Simulation summary

Task: estimate the ωB97M-V/C-PCM//B3LYP-D4 result for the aqueous scission of the silicon–oxygen bond in SiF3-OSiH3 (a molecular model for SiO2) by HF in the presence of H3O⁺ (3 further explicit waters, etchant at 1 mol/L, its parts already together, associative path) (remark: this method missed its lab check).
Answer: Gibbs energy of the product complex relative to the separated reactants (25 °C) 50.3 kJ/mol

Task: estimate the r2SCAN-D4//ωB97X-D3(BJ) result for the gas-phase dissociative electron attachment e⁻ + Sn(OMe) → Sn⁻ + OCH3 (remark: not checked against measurements).
Answer: thermochemical threshold energy at 0 K 1.69 eV

Q: What does PBEsol on rescaled r2SCAN geometries give for a free-standing [100] nanowire (d = 0.6 nm) of copper dialuminide (CuAl2) in I4/mcm, tetragonal (12 atoms per repeat, as Al8Cu4, 300 K, current along the wire) (remark: not checked against measurements; partly reconstructed from the ideal cut)?
A: The ballistic conductance is 3.62 G₀, the ballistic conductance per cross-sectional area is 0.970 ×10¹⁵ S/m², the ratio to the bulk's ballistic conductance per area is 1.02 and the ratio to the bulk's conductivity (at the same constant relaxation time) is 0.645.

Task: estimate the rev-vdW-DF2 result for AlClI2(ads) → AlI2(ads) + Cl(ads) on Al-terminated Al3Ta(110) (remark: this method puts whole depositions too far uphill).
Answer: reaction energy (each species adsorbed separately) 0.41 eV

Q: What does ωB97M-V//ωB97X-D3(BJ) give for gaseous Nb(NEt2)2 (name: bis(diethylamido)niobium) (remark: the doublet is spin-contaminated, so the true gap may differ much)?
A: The electronic energy of the doublet relative to the quartet is 0.31 eV.

Q: What does scalar-relativistic Hartree-Fock give for a free pair of neutral lithium and barium atoms (lowest electronic state found, relative to the separate atoms) (remark: not checked against measurements)?
A: The interaction energy (2.4 Å apart) is 1.307 eV, the interaction energy (2.6 Å apart) is 0.830 eV, the interaction energy (2.8 Å apart) is 0.501 eV and the interaction energy (3 Å apart) is 0.295 eV.

Q: What does PBE0-D3(BJ)/SMD//B3LYP-D4 give for the aqueous cleavage of the Si-C bond of Si(OH)3-CH2Cl (a cluster model of a low-k film, as made or after a plasma) by HF (3 further explicit waters, etchant at 1 mol/L, associative path) (remark: this method missed its lab check; the change with temperature is unreliable)?
A: The log10 of the Eyring rate per bond in s⁻¹ (80 °C, 1 mol/L of etchant) is -9.9.

Q: What does r2SCAN+rVV10 give for a gain peak (mostly the Si-H stretch of SiH bonded to two Ge and Si) in the infrared difference spectrum (after less before, reacting groups only, field normal to the surface, 20 cm-1 line width) of the step SiH2Cl2(g) → SiHCl2* + H* (at the two atoms of one dimer (bare Si and bare Si)) on clean Si0.5Ge0.5(001)-2×1 (2.5 nm² cell) (remark: the product may have lower forms)?
A: The harmonic wavenumber is 2160 cm-1.

Q: What does r2SCAN with spin–orbit coupling + Boltzmann transport with a constant relaxation time give for BaPb in Cmcm, orthorhombic (r2SCAN structure, axes c < a < b) (remark: the same calculation in r2SCAN missed its lab check on Hall coefficients for a constant mean free path; a component's sign depends on the scattering that is assumed; so anisotropic that a polycrystal's value can lie far from the mean)?
A: The ordinary weak-field Hall coefficient at 295 K (negative if electron-like) (field along a) is -43.3 ×10⁻¹⁰ m³/C, the ordinary weak-field Hall coefficient at 295 K (negative if electron-like) (field along b) is 6.08 ×10⁻¹⁰ m³/C, the ordinary weak-field Hall coefficient at 295 K (negative if electron-like) (field along c) is -27.9 ×10⁻¹⁰ m³/C and the ordinary weak-field Hall coefficient at 295 K (negative if electron-like) (averaged over directions) is -21.7 ×10⁻¹⁰ m³/C.

Task: estimate the r2SCAN meta-GGA result for an In atom (bonded to 5 O; to 6 O without the defect; 3.10 Å from the defect) at an O vacancy holding two H (charge 0; as two H on metals; the missing O was bonded to 4 In; nearest metals In at 2.1 Å, In at 2.2 Å, In at 2.6 Å, In at 2.6 Å and In at 3.3 Å) in amorphous phase of In-Ga-Zn-O with 4:2:3 cation stoichiometry (remark: not checked against measurements; a learned potential made the glass; with the core hole its sign may differ).
Answer: initial-state In 1s binding-energy shift (relative to its element's mean in the defect-free film) -0.10 eV and initial-state In 1s binding-energy shift (relative to the same atom without the defect) -0.17 eV

Q: What does r2SCAN on r2SCAN+rVV10 geometries give for a free-standing (001) film of 10 cation layers cut from rutile (P42/mnm) TiO2 (2×2 cell, with 2 H2O taken up on each face per 84 Å² cell) (remark: not checked against measurements; these methods wrongly put other TiO2 phases below rutile)?
A: The energy relative to the bulk rutile (P42/mnm) phase and free H2O at 0 K is 243.2 meV per cation.

Task: estimate the HSE06 (relaxed in HSE06) result for one added water molecule (whole or as two hydroxyls) in amorphous In-Zn oxide (In:Zn = 1:1) (at a site beside a void where it rests at charge 0 as two hydroxyls, with O bonded to Zn at 1.96 Å, In at 2.11 Å, and O bonded to In at 2.22 Å, In at 2.23 Å, In at 2.55 Å) (remark: a learned potential made the glass; not checked against measurements, and a related check on crystals missed; one site in one model).
Answer: energy as two hydroxyls less that as the whole molecule -0.47 eV